{"formula": "B3AsP2", "sg": "Cmc2_1", "xc": "the study of doping limits (r²SCAN, against HSE06's band edges)", "p-type doping limit above the valence-band top [eV]": -1.22, "n-type doping limit below the conduction-band bottom [eV]": -0.25}
{"formula": "SnGeO4", "sg": "Pbcn", "xc": "the study of doping limits (r²SCAN, against HSE06's band edges)", "p-type doping limit above the valence-band top [eV]": 1.13, "n-type doping limit below the conduction-band bottom [eV]": -1.95}
{"formula": "T2-MgAl2C2", "sg": "P-3m1", "xc": "the study of doping limits (r²SCAN, against HSE06's band edges)", "p-type doping limit above the valence-band top [eV]": -0.07, "n-type doping limit below the conduction-band bottom [eV]": 0.25, "lower doping limit [eV]": -0.07}
{"formula": "CsRbSi2Te4", "sg": "Fmm2", "xc": "the study of doping limits (r²SCAN, against HSE06's band edges)", "p-type doping limit above the valence-band top [eV]": 0.67}
{"formula": "Rb2PbBr4", "sg": "Pbam", "xc": "the study of doping limits (r²SCAN+rVV10, against HSE06's band edges)", "p-type doping limit above the valence-band top [eV]": 0.24}
{"formula": "KCuO2", "sg": "Cmcm", "xc": "the study of doping limits (r²SCAN, against HSE06's band edges)", "p-type doping limit above the valence-band top [eV]": 1.13, "n-type doping limit below the conduction-band bottom [eV]": -0.99}
{"formula": "Ba3HgNb2O9", "sg": "P-3m1", "xc": "the study of doping limits (r²SCAN, against HSE06's band edges)", "p-type doping limit above the valence-band top [eV]": 1.66}
{"formula": "α-Bi2Sn2O7", "sg": "Cc", "xc": "the study of doping limits (r²SCAN, against HSE06's band edges)", "p-type doping limit above the valence-band top [eV]": 1.61, "n-type doping limit below the conduction-band bottom [eV]": 0.66}
{"formula": "Bi2O2Se", "sg": "I4/mmm", "xc": "the study of doping limits (r²SCAN+rVV10, against HSE06's band edges)", "p-type doping limit above the valence-band top [eV]": 0.08, "n-type doping limit below the conduction-band bottom [eV]": -0.58}
{"formula": "Ga2SeS", "sg": "P6_3mc", "xc": "the study of doping limits (r²SCAN+rVV10, against HSE06's band edges)", "p-type doping limit above the valence-band top [eV]": -0.55}
{"formula": "GeS2", "sg": "P4_2/nmc", "xc": "the study of doping limits (r²SCAN+rVV10, against HSE06's band edges)", "p-type doping limit above the valence-band top [eV]": -0.78, "n-type doping limit below the conduction-band bottom [eV]": -0.33}
{"formula": "ZnIn2GeN4", "sg": "I-42m", "xc": "the study of doping limits (r²SCAN, against HSE06's band edges)", "p-type doping limit above the valence-band top [eV]": 1.41, "n-type doping limit below the conduction-band bottom [eV]": -1.32}
{"formula": "NaSbS2", "sg": "P1", "xc": "the study of doping limits (r²SCAN, against HSE06's band edges)", "p-type doping limit above the valence-band top [eV]": 1.29, "n-type doping limit below the conduction-band bottom [eV]": 0.75, "lower doping limit [eV]": 0.75}
{"formula": "SiTeSe", "sg": "Cc", "xc": "the study of doping limits (r²SCAN+rVV10, against HSE06's band edges)", "p-type doping limit above the valence-band top [eV]": -0.48, "n-type doping limit below the conduction-band bottom [eV]": 0.03, "higher doping limit [eV]": 0.03}
{"formula": "NaLiAl3SbTe4", "sg": "P1", "xc": "the study of doping limits (r²SCAN+rVV10, against HSE06's band edges)", "p-type doping limit above the valence-band top [eV]": 0.97, "n-type doping limit below the conduction-band bottom [eV]": 0.93, "lower doping limit [eV]": 0.93}
{"formula": "KCuHfSe3", "sg": "P2_1/m", "xc": "the study of doping limits (r²SCAN, against HSE06's band edges)", "p-type doping limit above the valence-band top [eV]": -0.84, "n-type doping limit below the conduction-band bottom [eV]": 0.00}
{"formula": "ZnGaON", "sg": "Pmn21", "xc": "the study of doping limits (r²SCAN, against HSE06's band edges)", "p-type doping limit above the valence-band top [eV]": 1.85, "n-type doping limit below the conduction-band bottom [eV]": -0.49, "lower doping limit [eV]": -0.49}
{"formula": "WSiP3", "sg": "R3m", "xc": "the study of doping limits (r²SCAN+rVV10, against HSE06's band edges)", "p-type doping limit above the valence-band top [eV]": -0.70, "n-type doping limit below the conduction-band bottom [eV]": -0.77}
{"formula": "In2SiO5", "sg": "C2/c", "xc": "the study of doping limits (r²SCAN, against HSE06's band edges)", "p-type doping limit above the valence-band top [eV]": 1.18, "n-type doping limit below the conduction-band bottom [eV]": -1.25}
{"formula": "In3GaN4", "sg": "I-42m", "xc": "the study of doping limits (r²SCAN+rVV10, against HSE06's band edges)", "p-type doping limit above the valence-band top [eV]": 0.09, "n-type doping limit below the conduction-band bottom [eV]": -2.65}
{"formula": "Sr3PbGa8S16", "sg": "Fddd", "xc": "the study of doping limits (r²SCAN, against HSE06's band edges)", "p-type doping limit above the valence-band top [eV]": 0.54, "n-type doping limit below the conduction-band bottom [eV]": 1.02}
{"formula": "RaTm2Se4", "sg": "Pnma", "xc": "the study of doping limits (r²SCAN, against HSE06's band edges)", "p-type doping limit above the valence-band top [eV]": -0.52, "n-type doping limit below the conduction-band bottom [eV]": -0.92, "higher doping limit [eV]": -0.52}
{"formula": "Ga3PSe2", "sg": "R3m", "xc": "the study of doping limits (r²SCAN+rVV10, against HSE06's band edges)", "p-type doping limit above the valence-band top [eV]": 0.06, "n-type doping limit below the conduction-band bottom [eV]": 0.48}
{"formula": "InTe", "sg": "P-62c", "xc": "the study of doping limits (r²SCAN+rVV10, against HSE06's band edges)", "p-type doping limit above the valence-band top [eV]": -0.37}